First-principles data

Formula	Case	Theory	Remark	Shortest bond length Ge-Ge [Å]	Longest bond length Ge-Ge [Å]	Bond length Ge-Zr (to the adsorbate) [Å]
dimerized Ge(100) (2×1) with a monolayer of H, one on each dimer atom	surface Ge atom (bonded to 3 Ge, and to Zr of the adsorbate; 0.3 Å above the adsorbate-free surface's top heavy atom) beside the adsorbed product of the step Ge-H* + ZrCp(NMe2)3 → Ge-Zr(C5H5)(NMe2)2* + HNMe2, areal coverage of 0.78 per square nanometer	r2SCAN+rVV10	the product may have lower forms	2.49	2.52	2.86